DFT results

| Formula | Space group | Case | Method | Remark | Result |
|---|---|---|---|---|---|
| Zr2HfTaGe4 | Pmmm, no. 47 | (1+1) SL | PW91 | - | N(E) within ~0.4 eV of EF 0.462 states/eV per atom |
| MnNi3Al2Zn2 | P4mm | 2 + 2 superlattice | DFT-PBEsol | - | N(E) within ~0.4 eV of EF 0.504 states/eV per atom; spin polarization near the Fermi level -15.20 %; maximum local spin moment 2.465 μB |
| Ge4S4Se3Te | P3m1, no. 156 | - | PBE+D3(BJ) | - | N(E) within ~0.4 eV of EF 0.302 states/eV per atom |
| TaWN2 | P3m1, no. 156 | - | SCAN | - | N(E) within ~0.4 eV of EF 0.601 states/eV per atom |
| Si3CSn2 | I-4m2, no. 119 | - | DFT-PBE | - | N(E) within ~0.4 eV of EF 0.350 states/eV per atom |
| MoTaSe2S2 | P3m1, no. 156 | (4+4) SL | DFT (LDA) | doubtful | N(E) within ~0.4 eV of EF 0.369 states/eV per atom |
| Cu3TeSe | Pmm2, no. 25 | (3+3) SL | DFT-PBEsol | - | N(E) within ~0.4 eV of EF 0.415 states/eV per atom |
| FeMnB2 | Pmn21 | - | DFT-PBEsol | - | N(E) within ~0.4 eV of EF 0.594 states/eV per atom; spin polarization near the Fermi level -40.02 %; maximum local spin moment 1.776 μB |
| TaVNb2C2N2 | Pm | 1 + 1 superlattice | LAK | - | N(E) within ~0.4 eV of EF 0.557 states/eV per atom |
| Ni4SiGe3 | Pm | - | vdW-DF-cx | - | N(E) within ~0.4 eV of EF 0.314 states/eV per atom |
| HfVSiGe | Pmm2, no. 25 | - | MS2 | - | N(E) within ~0.4 eV of EF 0.724 states/eV per atom |
| ordered Ta0.5Nb0.5C | Pmma, no. 51 | - | DFT-PBE | - | N(E) within ~0.4 eV of EF 0.422 states/eV per atom |
| Co2NiPdSi3Ge | Pm | 2 + 2 superlattice | DFT-PBE | - | N(E) within ~0.4 eV of EF 0.384 states/eV per atom |
| Ta2WCo | Fm-3m, no. 225 | - | DFT (LDA) | - | N(E) within ~0.4 eV of EF 0.814 states/eV per atom; spin polarization near the Fermi level 10.67 %; maximum local spin moment 0.774 μB |
| TaInS2 | P-6m2, no. 187 | - | AM05 | - | N(E) within ~0.4 eV of EF 0.337 states/eV per atom |
| nickel disilicide | Fm-3m, no. 225 | - | DFT (LDA) | - | N(E) within ~0.4 eV of EF 0.287 states/eV per atom |
| Hf2Zr2CN3 | C2/m, no. 12 | (2+2) SL | DFT (LDA) | - | N(E) within ~0.4 eV of EF 0.282 states/eV per atom |
| ZrTiSe4 | P-3m1 | 2 + 2 superlattice | GFN1-xTB (tight binding) | doubtful: it relaxed to a cell whose proportions differ from the given one's by over 8% | N(E) within ~0.4 eV of EF 0.851 states/eV per atom |
| La2MnCoSi2 | P-4m2, no. 115 | - | DFT-PBE | doubtful: the average over energy may be far from the value at the Fermi level itself, and can even change the other way | N(E) within ~0.4 eV of EF 0.839 states/eV per atom |
| Ta2CN | P-6m2 | 1 + 1 superlattice | DFT (LDA) | - | N(E) within ~0.4 eV of EF 0.502 states/eV per atom |
| LaYGe4 | P6/mmm | 1 + 1 superlattice | DFT-r2SCAN | - | N(E) within ~0.4 eV of EF 0.473 states/eV per atom |
| LaYNi2C4 | Pmm2, no. 25 | (1+1) SL | DFT-PBE | - | N(E) within ~0.4 eV of EF 0.373 states/eV per atom |
| CaLaPbSn5 | Pmmm, no. 47 | (2+2) SL | DFT-PBEsol | - | N(E) within ~0.4 eV of EF 0.471 states/eV per atom |
| HfZrTi2Si2Ge2 | Pm, no. 6 | (1+1) SL | DFT-PBEsol | - | N(E) within ~0.4 eV of EF 0.369 states/eV per atom |
| lanthanum digermanide | P6/mmm, no. 191 | - | rSCAN | - | N(E) within ~0.4 eV of EF 0.583 states/eV per atom |
| CdB | P63/mmc, no. 194 | - | DFT-PBE | doubtful | N(E) within ~0.4 eV of EF 0.278 states/eV per atom |
| Zr2Ta2C2PN | P4/mmm, no. 123 | (1+1) SL | DFT (LDA) | - | N(E) within ~0.4 eV of EF 0.355 states/eV per atom |
| ordered Zr0.5Hf0.5Ge | Pmmm, no. 47 | - | DFT-PBEsol | - | N(E) within ~0.4 eV of EF 0.449 states/eV per atom |
| ordered Ga0.5Al0.5Bi | P3m1, no. 156 | - | r2SCAN+D4 | - | N(E) within ~0.4 eV of EF 0.046 states/eV per atom |
| AgAuYTlO4 | P3m1, no. 156 | (1+1) SL | DFT-PBEsol | doubtful | N(E) within ~0.4 eV of EF 0.105 states/eV per atom |
| Mn6InGaC2 | Fm-3m, no. 225 | (1+1) SL | DFT (LDA) | - | N(E) within ~0.4 eV of EF 0.969 states/eV per atom; spin polarization near the Fermi level -15.60 %; maximum local spin moment 1.236 μB |
| Ta2MoWCN | Pm | 1 + 1 superlattice | DFT-r2SCAN | - | N(E) within ~0.4 eV of EF 0.451 states/eV per atom |